DFT results

CrF6Mg in R-3, reaction: release_F2 | the RPA on a reaction (on r2SCAN's orbitals) | energy to give off F2 by the RPA: 1.53 eV per molecule